Calculated properties

| formula | symmetry | functional | enthalpy of formation [eV per atom] |
|---|---|---|---|
| Ca2PtInGaAs3 | P-3m1 | r²SCAN+rVV10 | -0.87 |
| Tl2GeTe3 | Pnma | HSEsol | -0.23 |